{"formula": "Li4GeO4 (lithium orthogermanate)", "sg": "Cmcm, No. 63", "xc": "r2SCAN", "elastic constant (C11) [GPa]": 173, "elastic constant (C12) [GPa]": 47.1, "elastic constant (C13) [GPa]": 55.3, "elastic constant (C22) [GPa]": 152, "elastic constant (C23) [GPa]": 57.3, "elastic constant (C33) [GPa]": 177}